Simulation summary

With r²SCAN, we obtain for SrCaBN2Cl (space group #62) a shear modulus G of 30 GPa and an elastic modulus of 76 GPa. With r2SCAN+U, we obtain for Sr8Mn7VSe8O48 (space group #149) a volume per atom of 12.6 Å³/atom. Calculations on Gd8Si8O27 (space group #1) with r²SCAN (remark: the magnetic order is undecided) yield a largest atomic magnetic moment of 6.88 μ_B, a net magnetization of 0.00 T and a min(E_non-FM) − E_FM of -1 meV per magnetic atom. Calculations on Hf7Ir2N6 (space group R-3m) with r²SCAN yield a formation energy of -1.57 eV atom⁻¹.